DFT results

| Crystal | Symmetry | System | Theory | Remark | Result |
|---|---|---|---|---|---|
| KTl2NdBr6 | R3 | - | hybrid DFT (HSE06) | 4f levels left out | computed band gap with spin-orbit coupling 4.41 eV; computed least direct gap with spin-orbit coupling 4.53 eV |
| K2PuSi2O6 | R-3m | - | DFT (r2SCAN) | - | computed band gap with spin-orbit coupling 1.02 eV |
| K2PuSnS4 | P2/m | - | r2SCAN+rVV10 | - | computed band gap with spin-orbit coupling 0.18 eV |
| PbTbCuSe3 | Pnma | - | DFT (r2SCAN) | 4f levels left out | computed band gap with spin-orbit coupling 1.12 eV; computed least direct gap with spin-orbit coupling 1.34 eV |
| SrZrxHf1−xO3 (x = 0.875) | Pnma | chemically disordered alloy | hybrid DFT (HSE06) | - | computed band gap with spin-orbit coupling 5.35 eV; computed least direct gap 5.39 eV; computed gap bowing 0.18 eV |